Computed values

Compound  System  Method  Remark  Outward kinetic energy left to the In once it has escaped (estimated after a recoil of 6.46 eV) [eV]  Outward kinetic energy left to the In once it has escaped (estimated after a recoil of 7.108 eV) [eV]  Outward kinetic energy left to the In once it has escaped (estimated after a recoil of 8.557 eV) [eV]
In₀.₅Ga₀.₅As(110) surface without adsorbates  recoil ejection of In from the surface, recoil of an In lying 0.71 Å below the topmost atom (3 In-As bonds to the surface) at 25° to the outward normal, random open azimuth, 1.46 nm² supercell at 0 K  r2SCAN molecular dynamics  not checked against measurements  0.26  0.62  1.73